DFT results

With RPBE//r2SCAN+rVV10, we obtain for H2O adsorbed on a full inhibitor layer of hexafluoroacetylacetone (enol) (bound by Hhfac → C5HO2F6* + ½ H2; 2.7 per nm²) on Cu (111), bare (simulation cell cross-section 1.48 nm²) (remark: r2SCAN+rVV10 missed its lab check on layers' densities and losses; includes a rearrangement of the surface) a molecular adsorption energy (negative if bound) of 0.08 eV.

Calculations on RuO4 adsorbed on a full inhibitor layer of hexafluoroacetylacetone (enol) (bound by Hhfac → C5HO2F6* + ½ H2; 2.5 per nm²), less one molecule per cell, on Ru (0001), bare (simulation cell cross-section 1.57 nm²) with optB88-vdW//r2SCAN+rVV10 (remark: not checked against measurements) yield a molecular adsorption energy (negative if bound) of -4.07 eV.

Calculations on tricarbonyl(trimethylenemethane)ruthenium adsorbed on a full inhibitor layer of butylamine (bound by BuNH2 → C4H11N*; 1.7 per nm²), less one molecule per cell, on a-Si3N4 surface bearing 4.3 NH2 groups and 4.3 NH groups per nm² (simulation cell cross-section 1.16 nm²) with optB88-vdW//r2SCAN+rVV10 (remark: not checked against measurements; one patch of a glass that a learned potential made; the slab has a lower form) yield a molecular adsorption energy (negative if bound) of -0.90 eV.

Calculations on (2,4-dimethylpentadienyl)(ethylcyclopentadienyl)ruthenium adsorbed on a full inhibitor layer of acetylacetone (enol) (bound by Hacac → C5H7O2* + ½ H2; 3.4 per nm²), less one molecule per cell, on clean (100) surface of TiN (simulation cell cross-section 1.78 nm²) with r2SCAN+rVV10 (remark: not checked against measurements; its electronic state is in doubt) yield a molecular adsorption energy (negative if bound) of -0.60 eV.

Calculations on MoCl5 adsorbed on a full inhibitor layer of diethyl sulfide (bound by Et2S → C2H5S* + C2H5*; 2.7 per nm²) on W (110), bare (simulation cell cross-section 1.48 nm²) with r2SCAN+rVV10 (remark: not checked against measurements; the inhibitors move aside, over an unknown barrier) yield a molecular adsorption energy (negative if bound) of -3.96 eV.

With ωB97M-V//r2SCAN+rVV10, we obtain for trichloro(cyclopentadienyl)hafnium adsorbed on a full inhibitor layer of acetic acid (bound by AcOH + OH* → C2H3O2* + H2O; 3.4 per nm²), less one molecule per cell, on amorphous SiO2 with 4.1×10¹⁴ OH/cm² (simulation cell cross-section 1.45 nm²) (remark: not checked against measurements; one patch of a glass that a learned potential made; the slab has a lower form) a molecular adsorption energy (negative if bound) of -1.03 eV.

Calculations on isopropoxodimethylaluminium adsorbed on a full inhibitor layer of acetylacetone (enol) (bound by Hacac + OH* → C5H7O2* + H2O; 3.6 per nm²), less one molecule per cell, on amorphous Al2O3 with 7.2 OH per nm² (1.11 nm² cell) with r2SCAN+rVV10 (remark: not checked against measurements; a better pose may have been missed; one patch of a glass that a learned potential made; the slab has a lower form) yield a molecular adsorption energy (negative if bound) of -1.47 eV.

Calculations on H2 adsorbed on a full inhibitor layer of acetic acid (bound by AcOH + OH* → C2H3O2* + H2O; 6.7 per nm²) on amorphous HfO2 with 6.7×10¹⁴ OH/cm² (simulation cell cross-section 1.19 nm²) with r2SCAN+rVV10 (remark: this method missed its lab check on layers' densities and losses; one patch of a glass that a learned potential made) yield a molecular adsorption energy (negative if bound) of -0.09 eV.

Calculations on H2 adsorbed on a full inhibitor layer of hexanethiol (bound by HexSH → C6H13* + S* + ½ H2; 2.6 per nm²) on Mo (110), bare (simulation cell cross-section 1.54 nm²) with RPBE//r2SCAN+rVV10 (remark: r2SCAN+rVV10 missed its lab check on layers' densities and losses) yield a molecular adsorption energy (negative if bound) of -0.07 eV.

With HSE06-D3(BJ)//r2SCAN+rVV10, we obtain for HfCl4 adsorbed on a full inhibitor layer of butylphosphonic acid (bound by BuPO3H2 + H* → PC4H10O3* + H2; 5.1 per nm²), less one molecule per cell, on H/Si(100)-(2×1) at one H per dimer atom (simulation cell cross-section 1.18 nm²) (remark: not checked against measurements) a molecular adsorption energy (negative if bound) of -1.14 eV.

Calculations on tricarbonyl(trimethylenemethane)ruthenium adsorbed on a full inhibitor layer of ethanol (bound by EtOH → C2H5O* + ½ H2; 4.2 per nm²) on Pt (111), bare (simulation cell cross-section 1.67 nm²) with r2SCAN+rVV10 (remark: not checked against measurements; the reference layer relaxed to a lower form) yield a molecular adsorption energy (negative if bound) of -0.52 eV.

Calculations on tetrakis(dimethylamido)hafnium adsorbed on a full inhibitor layer of butylphosphonic acid (bound by BuPO3H2 + OH* → PC4H10O3* + H2O; 4.7 per nm²), less one molecule per cell, on amorphous Ta2O5 with 4.7×10¹⁴ OH/cm² (simulation cell cross-section 1.27 nm²) with HSE06-D3(BJ)//r2SCAN+rVV10 (remark: not checked against measurements; one patch of a glass that a learned potential made; the reference layer relaxed to a lower form; the slab has a lower form) yield a molecular adsorption energy (negative if bound) of -0.88 eV.

Calculations on pyridine adsorbed on hydroxylated monoclinic ZrO2(-111) with 4.5 bridging OH nm⁻² (simulation cell cross-section 1.33 nm²) with ωB97M-V//r2SCAN+rVV10 (remark: not checked against measurements; includes a rearrangement of the surface) yield a molecular adsorption energy (negative if bound) of -1.25 eV.

Calculations on tricarbonyl(1,3-cyclohexadiene)ruthenium adsorbed on amorphous MoO3 slab with a surface OH density of 4.1 per nm², modeling the native oxide on molybdenum (simulation cell cross-section 1.46 nm²) with HSE06-D3(BJ)//r2SCAN+rVV10 (remark: not checked against measurements; an electron probably moves on adsorption; one patch of a glass that a learned potential made) yield a molecular adsorption energy (negative if bound) of -0.88 eV.

With RPBE//r2SCAN+rVV10, we obtain for 3-hexyne adsorbed on Co (0001), bare (simulation cell cross-section 0.84 nm²) (remark: not checked against measurements) a molecular adsorption energy (negative if bound) of -1.28 eV.

Calculations on (dimethylamino)trimethylsilane adsorbed on AlN(0001) slab in which three of every four top aluminum atoms carry NH2 and the fourth carries NH3 (simulation cell cross-section 1.00 nm²) with rev-vdW-DF2//r2SCAN+rVV10 (remark: not checked against measurements; the polar slab has an unscreened field) yield a molecular adsorption energy (negative if bound) of -0.55 eV.